{"compound": "CrFO", "space_group": "Pmmn", "method": "r2SCAN+rVV10", "shear modulus [GPa]": 62, "Young's modulus [GPa]": 148}